{"formula": "gaseous SeHMe⁻", "case": "doublet, in loosely held pieces, anion of: hydrido(methyl)selenium", "xc": "ωB97X-D3(BJ)", "remark": "the ion is at best metastable", "shortest Se-H distance [Å]": 1.469, "Se-C distance [Å]": 3.330}